Calculated properties

DFT-PBEsol run on ordered PbI1.75Br0.25, 2D form (remark: doubtful: it includes the strain energy of another functional's geometry) finished: enthalpy of mixing from the two-dimensional end members PbI2 and PbBr2 of the same structure type = 0.948 meV/atom